First-principles data

compound & symmetry & case & theory & remark & result \\
\hline
Ca/F co-substituted rutile TiO$_2$ (1 Ti-site Ca and 2 O-site F per 8 f.u.) & - & lowest arrangement found, stress-free, space group P1 & DD-PBE0 on r2SCAN+rVV10 geometries & not checked against measurements & computed band gap 3.7 eV \\
CHCHCHC* dissociation into CHCHC* and CH* on Pt(111) & - & - & harmonic transition-state theory on r2SCAN+rVV10//rev-vdW-DF2 & the same calculation in rev-vdW-DF2 missed its lab check on barriers & log10 k$_f$(200 °C) in s⁻¹ 1.8; log10 k$_f$(300 °C) in s⁻¹ 3.7; log10 k$_f$(400 °C) in s⁻¹ 5.1; log10 of the reverse rate constant in s⁻¹ at 300 °C, per site at unit coverages 0.3 \\
single Fe atom on freestanding h-BN monolayer with a 21.8° tilt grain boundary of pentagon-heptagon (5-7) pairs containing B-B bonds & - & - & RPBE on r2SCAN+rVV10 geometries & the same calculation in r2SCAN+rVV10 missed its lab check & E$_{bind}$ at the most favourable binding site, free-atom reference, positive when bound 0.68 eV; ΔE$_{TS}$ for atom permeation, referenced to the gas-phase atom 0.82 eV; ΔE$_{min}$ (ref. adatom on pristine sheet) -0.83 eV; energy of the penetration transition state referenced to the adatom on the pristine sheet 0.67 eV \\
calcium- and tin-codoped wurtzite AlN, with 8.33% and 8.33% of cation sites occupied, respectively & - & stress-free, one quasi-random Al40Ca4Sn4N48 cell, single domain & LDA & the same calculation in r2SCAN+rVV10 missed its lab check & piezoelectric coefficient d$_{33}$ 7.9 pm/V; piezoelectric coefficient d$_{31}$ -3.4 pm/V; piezoelectric coefficient d$_{15}$ -4.5 pm/V; film piezoelectric modulus d33,f under substrate clamping, along c 5.37 pm/V \\
zinc monoxide & - & Ru$_{Zn}$, in its lowest form at each charge & HSE06 & not checked against measurements & formation energy relative to the unstrained crystal at -1.5% hydrostatic volume strain, defect charge 0 89 meV; formation energy relative to the unstrained crystal at +1.5% hydrostatic volume strain, defect charge 0 -86 meV; E$_{form}$(ε$_{biax}$ = +2%) − E$_{form}$(ε$_{biax}$ = 0), (001) plane, q = 0 -154 meV; strain-induced shift in formation energy for the lowest-energy defect orientation, uniaxial stress along [100], -1% strain, q = 0 9 meV; strain-induced shift in formation energy for the lowest-energy defect orientation, uniaxial stress along [100], +1% strain, q = 0 -36 meV \\
H/Ge(111) at a coverage of one H on every top-layer Ge atom & - & etch step (*Ge)3GeH + H2O(g) → (*Ge)2GeH(OH) + *GeH (H2O breaking the Ge-Ge back bond), 1.25 nm² cell & transition-state theory on HSE06-D3(BJ)//r2SCAN+rVV10 & r2SCAN+rVV10 missed its lab check on barriers & log₁₀ of the barrier-crossing rate (s⁻¹ per free site) from the gas phase at 25 °C and 1 Torr -30.1; log₁₀ of the barrier-crossing rate (s⁻¹ per free site) from the gas phase at 250 °C and 1 Torr -16.1; log₁₀ of the barrier-crossing rate (s⁻¹ per free site) from the gas phase at 600 °C and 1 Torr -8.5; log10 of the rate constant in s⁻¹ for passage from the adsorbed state through the TS at 25 °C -23.9 \\
isolated neutral Xe–Bi atom pair & - & lowest electronic state found, classical scattering by the repulsive part of the potential, Bi striking Xe at rest, by laboratory energy & scalar-relativistic r2SCAN & not checked against measurements & nuclear contribution to the stopping cross section at 259 eV 818 eV Å²; nuclear contribution to the stopping cross section at 778 eV 1550 eV Å²; nuclear contribution to the stopping cross section at 2592 eV 2970 eV Å²; nuclear contribution to the stopping cross section at 7775 eV 4920 eV Å² \\
polar orthorhombic (Pca21) Hf$_{0.5}$Zr$_{0.5}$O$_2$ with Ge on 6.25% of the cation sites & - & (001) film at -3% biaxial strain, one quasi-random Hf15Zr15Ge2O64 cell, single domain, axis 1 the long one and 3 along the polarization as counted from fluorite & r2SCAN+rVV10 & not checked against measurements; functionals disagree widely & piezoelectric stress constant e33 -0.49 C/m2 \\
oxidative attack of HO$_2$⁻ on the Si–Si bond of the SiH$_2$(OH)–SiH(SiH$_3$)$_2$ cluster model of Si in water & - & 3 further explicit waters, etchant at 1 mol/L, multistep oxidation & ωB97M-V/C-PCM//B3LYP-D4 & this method missed its lab check & Gibbs free energy of the reactant complex relative to the separated reactants at 25 °C -13.9 kJ mol⁻¹; Gibbs energy of activation Δ‡G for TS1 measured from the isolated reactants (formation of the Si-O bond, 25 °C) 13.5 kJ mol⁻¹; ΔG of the adduct intermediate with respect to the separate reactants at 25 °C -12.6 kJ mol⁻¹; ΔG(25 °C) for separated reactants → TS2 (Si–Si and O–O cleavage with Si–O formation and H transfer) -1.8 kJ mol⁻¹; ΔG of the product complex vs. separated reactants (25 °C) -526.8 kJ mol⁻¹ \\
single tantalum atom on the (110) face of molybdenum & - & - & r2SCAN+rVV10 & - & adatom–Mo bond length (shortest) at the most stable site 2.48 Å; elevation above the unadsorbed surface's outermost atom at the energetically lowest site 1.89 Å; Bader charge at the preferred adsorption site 0.25 e; abs(μ$_{spin}$) on the adatom (Hirshfeld, lowest site) 0.00 Bohr magnetons \\
a-In–Ga–Zn–O with cation ratio In:Ga:Zn = 3:2:1 & - & In atom (neighbours O at 2.07, 2.09, 2.12 and 2.40 Å; nearest metal Ga at 2.92 Å; 2.31 Å from the defect) with the most spin in its sphere at an O vacancy holding one H (charge 0; as H on metal; the missing O was bonded to 3 In; nearest metals In at 2.0 Å, In at 2.3 Å, In at 2.5 Å, In at 3.0 Å and In at 3.5 Å) & LAK on r2SCAN geometries & not checked against measurements; a learned potential made the glass; it may ionize in a larger cell; the isotropic part lacks core polarization; this form is never the stable one in HSE06 & isotropic hyperfine constant A$_{iso}$ of ¹¹⁵In 2589 MHz; smallest-magnitude eigenvalue of the In-115 hyperfine matrix 2522 MHz; principal hyperfine parameter A$_{ii}$ of ¹¹⁵In (second largest in magnitude) 2525 MHz; ¹¹⁵In HFCC (largest-magnitude principal component) 2720 MHz \\
clean TiN(100) & - & bis(ethylbenzene)molybdenum adsorbed on a full inhibitor layer of aniline (bound by aniline → C6H6N* + ½ H2; 4.5 per nm²), 1.78 nm² cell & rev-vdW-DF2//r2SCAN+rVV10 & not checked against measurements; a structure isn't fully relaxed & molecular ΔE$_{ads}$ (negative for binding) -0.64 eV \\
tetragonal moly disilicide & I4/mmm, no. 139 & Hf$_{Mo}$ & r2SCAN + defect scattering theory & not checked against measurements; only the initial slope, as a whole at.% may add far less; may not be converged with the cell's size & direction-averaged residual resistivity per atomic percent in the dilute limit 100 μΩ cm per at.%; specific residual resistivity along the a axis (dilute limit) 129 μΩ cm per at.%; dilute-limit defect resistivity per at.% for current along c 43.7 μΩ cm per at.% \\
β-Ga2O3 & C2/m & C on O's site next to N on O's site, charge 0, spin 1/2, on the O site with 3 Ga at a mean 1.87 Å and the O site with 3 Ga at a mean 1.87 Å, about Cs symmetry, nucleus: N with 1 C at 1.43 Å and 3 Ga at 1.97 to 2.06 Å, part of the defect, 1.43 Å from the atom with the most spin & r2SCAN on HSE06 geometries & this charge is never the stable one; in a test radical the isotropic part was over 25% off the all-electron value & ¹⁴N isotropic hyperfine coupling constant 9.31 MHz; axial part b of the ¹⁴N hyperfine interaction (A∥ = a$_{iso}$ + 2b) 7.40 MHz \\
amorphous TiO2 with 4.1 OH per nm² & - & reaction O-H* + MoO2(acac)2 → O-MoO(OH)(acac)2* (MoO2(acac)2 = bis(acetylacetonato)dioxomolybdenum), 1.46 nm² cell, gas at 10 Pa & transition-state theory on HSE06-D3(BJ)//r2SCAN+rVV10 & r2SCAN+rVV10 missed its lab check on sticking probabilities; a higher saddle may lie on the way; a lower path may exist; a lower, reacted state exists; one patch of a glass that a learned potential made; with estimated vibrations & log10 of the forward rate constant from the adsorbed state (s⁻¹) at 250 °C -0.4 \\
glassy InGaZnO$_4$ & - & O atom (neighbours Zn at 1.97 Å (which has 5 O), In at 2.17 Å (4 O), In at 2.17 Å (5 O), In at 2.21 Å (5 O); 3.07 Å from the defect) at an O vacancy (charge +1; the missing O was bonded to 2 In, 1 Ga and 1 Zn; nearest metals In at 2.1 Å, In at 2.2 Å, Ga at 2.4 Å, Zn at 2.5 Å and In at 3.2 Å) & HSE06 on r2SCAN geometries & a learned potential made the glass; this form is never the stable one in HSE06 & site-projected s spin magnetisation (PAW sphere) 0.010 electrons; atomic p spin population (PAW sphere) 0.072 electrons \\
bare tungsten(110) & - & reaction [C4H7O]* + HfI4 → I* + [C4H7O]HfI3* at a full inhibitor layer of butanal (bound by butanal → C4H7O* + ½ H2; 4.0 per nm²), 1.48 nm² cell & r2SCAN+rVV10 & not checked against measurements; a product has no bond to the surface, and might desorb & adsorbed-product state energy with respect to the isolated reactants -0.84 eV \\
Ge-Ge bond cleavage in GeH(GeH$_3$)(OH)-GeH$_3$ (a cluster model of germanium) by HF$_2$⁻ in aqueous solution & - & 3 further explicit waters, etchant at 1 mol/L, direct path with no adduct & ωB97M-V/SMD//B3LYP-D4 & this method missed its lab check; ωB97M-V's barriers for Ge and SiGe are far above those from measured etch rates & ΔE‡_elec(gas) contribution to ΔG‡ (25 °C) 1.4 kJ mol⁻¹; solvation part of ΔG$_{act}$ (continuum model, T = 25 °C) 74.9 kJ mol⁻¹; ΔZPE term of the free-energy barrier ΔG‡ at 25 °C -4.9 kJ mol⁻¹; thermal enthalpy component of the free energy barrier at 25 °C -0.1 kJ mol⁻¹; −TΔS contribution to ΔG‡ at 25 °C 53.4 kJ mol⁻¹ \\
gas-phase reaction MoH2Cp2 + Si(NH2)4 → MoH(NH2)Cp2 + SiH(NH2)3 & - & second reactant: a molecular model of an amino group; surface modeled: silicon nitride & transition-state theory with Eckart tunneling on PW6B95-D3(BJ)//ωB97X-D3(BJ) & not checked against measurements & log₁₀[k$_∞$(100 °C)/(cm³ molec⁻¹ s⁻¹)] -46.3; log₁₀[k$_∞$(200 °C)/(cm³ molec⁻¹ s⁻¹)] -39.9; log₁₀[k$_∞$(300 °C)/(cm³ molec⁻¹ s⁻¹)] -35.7; log₁₀[k$_∞$(400 °C)/(cm³ molec⁻¹ s⁻¹)] -32.7 \\
unsupported 2-cation-layer HfO$_2$ (111) slab cleaved from the monoclinic P21/c phase & - & bare & r2SCAN+rVV10 & not checked against measurements & surface excess stress parallel to the cell edge of length 7.26 Å (positive values indicate tension) 4.75 N/m; tension-positive surface stress at right angles to the cell's 7.26 Å side 2.82 N/m; magnitude of the surface shear stress along the 7.26 Å cell edge 1.26 N/m \\
gaseous HfCl4(OH2) & - & name: aquatetrachlorohafnium & ωB97M-V//ωB97X-D3(BJ) & - & cation relaxation energy (E$_{relaxed}$ − E$_{neutral}$ geometry) -1.09 eV; ΔE for anion relaxation from the neutral equilibrium structure -0.59 eV \\
asymmetric 35.4° grain boundary (1 -4 1)/(-11 -4 5) (Σ27) in CsCl-type ScAl & - & - & PBEsol & not checked against measurements; a lower structure may exist; may depend on the cell's size & grain-boundary energy γ$_{GB}$ 0.75 J/m2 \\
H:Si(001)-2×1 & - & band of the Si-H stretch of SiH bonded to three Si (one mode per cell) at the reacting site before the step BH3(g) + H* → BH2* + H2(g) (at a surface Ge atom next to Si), 2.4 nm² cell & PBEsol & - & average length of the bonds undergoing the stretching vibration 1.506 Å \\
AlP & F-43m & coherent twin boundary on (111), a rotation twin & PBEsol on r2SCAN geometries & - & potential energy offset for electrons across the fault, cation-face side minus anion-face side 0.032 eV \\
bare CoSi2(111), ending in a Si-Co-Si trilayer & - & Cl atom (bonded to Si of the surface) of reacted ClF3 (split into Cl (on Si) and 3 × F (on Si)), coverage 0.91 per nm² & r2SCAN ΔSCF on r2SCAN+rVV10 geometries & not checked against measurements; other products may be lower & Cl 2p3/2 binding energy shift relative to Cl bonded to 3 F in gas-phase ClF$_3$, with the work function of the adsorbate-free surface added -8.91 eV; initial-state component of the Cl 2p3/2 XPS chemical shift with respect to Cl coordinated by 3 F in gaseous ClF$_3$, after addition of the adsorbate-free substrate's work function -5.81 eV; relaxation contribution to the Cl 2p3/2 chemical shift relative to Cl bonded to 3 F in the free ClF$_3$ molecule, after addition of the adsorbate-free substrate's work function -3.10 eV \\
P21/c ZrO$_2$ with 9.38% of the cations replaced by Be, charge-balanced by O vacancies at 4.69% site concentration & - & stress-free, one quasi-random Zr29Be3O61 cell & HSE06 & not checked against measurements & smallest pseudocubic lattice constant 5.151 Å; pseudocubic lattice parameter b$_{pc}$, with a$_{pc}$ ≤ b$_{pc}$ ≤ c$_{pc}$ 5.172 Å; largest pseudocubic lattice parameter 5.322 Å \\
gas-phase dissociative ionization e⁻ + AlBr3(NHMe2) → AlBr3 + HNMe2⁺ + 2 e⁻ & - & - & CCSD(T)//ωB97X-D3(BJ) & not checked against measurements & 0 K thermochemical threshold energy 10.16 eV \\
gas-phase reaction Mo(NtBu)2F2 → Mo(NtBu)2F + F & - & - & r2SCAN-D4//PBE0-D3(BJ) & - & ΔH$_{diss}$(298 K) of the bond 543.5 kJ mol⁻¹ \\
splitting of CHNH* into CH* + NH* on the mixed silicon/titanium-terminated Ti$_5$Si$_3$(0001) surface & - & - & RPBE//rev-vdW-DF2 & its magnetic state may differ from rev-vdW-DF2's; the program warned about an electronic state & E$_{TS}$ − E$_{IS}$, with the adsorbed reactant as initial state 1.02 eV \\
hydroxylated α-Al$_2$O$_3$(0001) termination with 15.3 μ-OH/nm² & - & O atom (in C13H17HfO; bonded to C and Hf; accepting an H bond from O) of the adsorbed product of the step O-H* + Hf(MeCp)2Me(OMe) → O-Hf(MeCp)2(OMe)* + CH4, coverage 0.73 per nm² & HSE06 ΔSCF on r2SCAN+rVV10 geometries & not checked against measurements; the product may have lower forms & core-level O 1s binding-energy shift (relative to O bonded to C and Hf in gaseous Hf(MeCp)2Me(OMe)) -1.11 eV \\
Cl in place of one Ni atom 3.8 Å below the Si-terminated NiSi2(111) surface & - & Cl relaxes off the site & BEEF-vdW on rescaled rev-vdW-DF2 geometries & the same calculation in rev-vdW-DF2 missed its lab check on pure metals & E$_{sub}$ (Cl from HCl(g) − ½ H$_2$(g), Ni to FM bulk Ni) 5.36 eV \\
layered hexagonal (held flat) ZnO with Cd on 25% of the cation sites & - & stress-free, one quasi-random Zn36Cd12O48 cell & LDA & not checked against measurements & a 3.468 Å; lattice constant c 4.520 Å \\